* amorphous InGaZnO4, Zn atom (bonded to 4 O; 3.53 Å from the defect) at interstitial H (charge -1; as H on metal; nearest metals Zn at 1.6 Å, Ga at 1.7 Å, Zn at 3.0 Å, Zn at 3.2 Å and Ga at 3.3 Å): HSE06 on r²SCAN geometries (remark: such values missed their lab check; a learned potential made the glass; usually not the lowest form at this charge) quadrupole coupling C_Q of ⁶⁷Zn 34.9 MHz
* amorphous SiO2 with 4.1 OH per nm², reaction O-H* + Ru(PhEt)(Et-chd) → O-Ru(PhEt)(Et-chd·H)* (Ru(PhEt)(Et-chd) = (1-ethyl-1,4-cyclohexadiene)(ethylbenzene)ruthenium) at a full inhibitor layer of (dimethylamino)trimethylsilane (bound by SiMe3(NMe2) + H* → SiC3H9* + C2H7N; 2.8 per nm²), 1.45 nm² cell: ωB97M-V//r²SCAN+rVV10 (remark: not checked against measurements; a spectator ligand has slipped on or left its metal; one patch of a glass that a learned potential made; the slab has a lower form) reaction energy (from the separated reactants to the adsorbed products) 1.90 eV